{"formula": "Hf4N(211) slab", "sg": "Pm-3m", "xc": "r2SCAN", "surface energy σ [J/m²]": 2.19}
{"formula": "RuAl3", "sg": "P42/mnm", "case": "(001) surface", "xc": "r2SCAN", "remark": "may be polar", "surface energy σ [J/m²]": 1.96}
{"formula": "GaNa6Ge2(20-1) slab", "sg": "C2/m", "xc": "r2SCAN+rVV10", "remark": "perhaps lowered by a distortion", "surface energy σ [J/m²]": 0.24}
{"formula": "SrAuGa", "sg": "Imm2", "case": "(112) surface", "xc": "r2SCAN", "surface energy σ [J/m²]": 0.82}
{"formula": "InPd4Mn2Sb(01-15) slab", "sg": "R-3m", "xc": "r2SCAN", "surface energy σ [J/m²]": 1.15}
{"formula": "Bi2ZnSr(102) slab", "sg": "I4/mmm", "xc": "PBEsol", "surface energy σ [J/m²]": 0.53}
{"formula": "MgCu2SiSeS3(110) slab", "sg": "Pmn21", "xc": "r2SCAN", "surface energy σ [J/m²]": 0.34}
{"formula": "Bi3(TeO6)(BO3)", "sg": "P63", "case": "(0001) surface", "xc": "r2SCAN", "remark": "may be polar", "surface energy σ [J/m²]": 0.80}
{"formula": "PdBa4O6(01-12) slab", "sg": "R-3c", "xc": "r2SCAN", "surface energy σ [J/m²]": 0.89}
{"formula": "ZnCu2SiSe2S2(210) slab", "sg": "C2", "xc": "r2SCAN", "surface energy σ [J/m²]": 0.52}
{"formula": "Pt5MgP(113) slab", "sg": "P4/mmm", "xc": "r2SCAN", "surface energy σ [J/m²]": 1.66}
{"formula": "NaPbF3", "sg": "Pnma", "case": "(201) surface", "xc": "r2SCAN", "surface energy σ [J/m²]": 0.35}
{"formula": "CoTaP(112) slab", "sg": "Pnma", "xc": "r2SCAN", "surface energy σ [J/m²]": 2.05}
{"formula": "BeSiSbP(010) slab", "sg": "Cc", "xc": "r2SCAN", "surface energy σ [J/m²]": 0.92}
{"formula": "SnZrY(001) slab", "sg": "P4/nmm", "xc": "r2SCAN", "surface energy σ [J/m²]": 0.74}
{"formula": "NbNa2RbO4(100) slab", "sg": "I-42m", "xc": "r2SCAN", "surface energy σ [J/m²]": 0.58}
{"formula": "C6O3N6(101) slab", "sg": "P21", "xc": "r2SCAN+rVV10", "surface energy σ [J/m²]": 0.20}
{"formula": "gamma''-FeN(331) slab", "case": "nonmagnetic calculation", "xc": "PBEsol", "surface energy σ [J/m²]": 1.66}
{"formula": "ZnAgLaAs2(11-20) slab", "sg": "P3m1", "xc": "r2SCAN+rVV10", "surface energy σ [J/m²]": 0.92}
{"formula": "Pb2Te3(20-1) slab", "sg": "C2/c", "xc": "r2SCAN+rVV10", "surface energy σ [J/m²]": 0.41}
{"formula": "Ga6Mg5(151) slab", "sg": "Cmmm", "xc": "r2SCAN", "surface energy σ [J/m²]": 0.78}
{"formula": "Zn4Ni3Li2(10-13) slab", "sg": "P-3m1", "case": "nonmagnetic calculation", "xc": "r2SCAN", "surface energy σ [J/m²]": 1.28}
{"formula": "Pt5Pd2Mg(114) slab", "sg": "I4/mmm", "xc": "r2SCAN+rVV10", "surface energy σ [J/m²]": 2.01}
{"formula": "Cd2ZnTe3", "sg": "Imm2", "case": "(130) surface", "xc": "r2SCAN+rVV10", "surface energy σ [J/m²]": 0.47}
{"formula": "CdCu2GeSe2S2(100) slab", "sg": "C2", "xc": "r2SCAN", "remark": "may be polar", "surface energy σ [J/m²]": 0.89}
{"formula": "InZn2NaTe4(001) slab", "sg": "I-42m", "xc": "r2SCAN", "surface energy σ [J/m²]": 0.32}
{"formula": "CoTi5Sb2(100) slab", "sg": "I4/mcm", "xc": "r2SCAN", "surface energy σ [J/m²]": 1.19}
{"formula": "Fe3Co7", "sg": "P4/mmm", "case": "(001) surface", "xc": "r2SCAN", "surface energy σ [J/m²]": 2.72}
{"formula": "PdNi3Si4(012) slab", "sg": "P21/m", "case": "nonmagnetic calculation", "xc": "r2SCAN", "surface energy σ [J/m²]": 1.54}
{"formula": "HgTeSe2", "sg": "P21", "case": "(10-2) surface", "xc": "r2SCAN+rVV10", "surface energy σ [J/m²]": 0.29}
{"formula": "Nb5Si4(100) slab", "sg": "P41212", "xc": "r2SCAN", "surface energy σ [J/m²]": 2.09}
{"formula": "ScPtGe", "sg": "Pnma", "case": "(210) surface", "xc": "r2SCAN+rVV10", "surface energy σ [J/m²]": 1.74}